LAK on r²SCAN geometries predicts that an O atom (neighbours Ga at 1.88 Å (which has 5 O), Zn at 1.96 Å (3 O), In at 2.07 Å (4 O); 2.64 Å from the defect) at an O vacancy (charge +1; the missing O was bonded to 1 In, 1 Ga and 1 Zn; nearest metals Ga at 1.7 Å, Zn at 2.1 Å, In at 2.2 Å, Zn at 2.8 Å and Zn at 3.0 Å) in non-crystalline InGaZnO4 (remark: a learned potential made the glass; this form is never the stable one in HSE06) has a site-projected s spin magnetisation (PAW sphere) of 0.002 electrons and a spin-up minus spin-down p occupancy of the atom's PAW sphere of 0.054 electrons.

HSE06 on r²SCAN geometries predicts that an O atom (neighbours Zn at 1.99 Å (which has 5 O), Zn at 2.00 Å (4 O), Zn at 2.05 Å (4 O), In at 2.19 Å (5 O); 3.87 Å from the defect) at an O vacancy holding one H (charge 0; as H on metal; the missing O was bonded to 1 In and 3 Ga; nearest metals Ga at 1.7 Å, In at 2.2 Å, Ga at 2.3 Å, Ga at 2.4 Å and Ga at 3.0 Å) in In-Ga-Zn oxide (amorphous, 1:3:2 metal atomic ratio) (remark: a learned potential made the glass; this form is never the stable one in HSE06) has a site-projected s spin magnetisation (PAW sphere) of 0.003 electrons and a spin-up minus spin-down p occupancy of the atom's PAW sphere of 0.036 electrons.

LAK on r²SCAN geometries gives a Zn atom (neighbours O at 1.87, 1.96 and 1.99 Å; nearest metal Zn at 2.73 Å; 4.22 Å from the defect) at an O vacancy holding one H (charge 0; as H on metal; the missing O was bonded to 1 Ga and 2 Zn; nearest metals Ga at 1.8 Å, Zn at 2.1 Å, Zn at 2.7 Å, Zn at 2.8 Å and Zn at 3.7 Å) in amorphous In-Ga-Zn oxide (In:Ga:Zn = 1:1:2) (remark: a learned potential made the glass; it may ionize in a larger cell; this form is never the stable one in HSE06) a site-projected s spin magnetisation (PAW sphere) of 0.025 electrons, a spin-up minus spin-down p occupancy of the atom's PAW sphere of 0.031 electrons and a l = 2 spin population in the atom's PAW augmentation sphere of 0.014 electrons.

DFT-r2SCAN gives an O atom (neighbours Ga at 2.05 Å (which has 5 O), In at 2.14 Å (5 O), In at 2.16 Å (6 O), In at 2.25 Å (4 O); 5.12 Å from the defect) at an O vacancy holding one H (charge 0; as H on metal; the missing O was bonded to 1 In and 2 Ga; nearest metals In at 2.0 Å, Zn at 2.2 Å, In at 3.1 Å, Ga at 3.2 Å and Ga at 3.2 Å) in amorphous In-Ga-Zn oxide (In:Ga:Zn = 2:3:1) (remark: a learned potential made the glass; this form is never the stable one in HSE06) a site-projected s spin magnetisation (PAW sphere) of 0.008 electrons and a spin-up minus spin-down p occupancy of the atom's PAW sphere of 0.060 electrons.